Calculated properties

When a 2D sheet of monoclinic gallium telluride in #12 (2-layer-thick film) is calculated with PBE+D3(BJ), the cleaving energy is 0.35 J m⁻².
We ran PBE+D3(BJ) on a 2D sheet of CdHgPCl in #160 (thickness 1 layer) and found that its cleaving energy is 0.24 J m⁻².
We ran DFT-LDA on a sheet of TiS2 in P-3m1 (3 layers) and found that its cleaving energy is 0.39 J m⁻².
When a 2D sheet of gamma-gallium selenide in #160 (3-layer-thick film) is calculated with PET-OMat-S+D3(BJ) (machine-learned potential), the cleaving energy is 0.32 J m⁻².
We ran rev-vdW-DF2 on a 2D sheet of 3R-molybdenum disulfide (3-layer-thick film) and found that its cleaving energy is 0.44 J m⁻².
When a 2D sheet of WMoS2Se2 in #6 (thickness 1 layer) is calculated with PBE+D3(BJ), the cleaving energy is 0.53 J m⁻².
We ran PBE+D3(BJ) on a 2D sheet of SnMoS2Se2 in #8 (2-layer-thick film) and found that its cleaving energy is 0.50 J m⁻².
We ran DFT-LDA on a 2D sheet of brucite MgH2O2 (thickness 1 layer) and found that its cleaving energy is 0.70 J m⁻².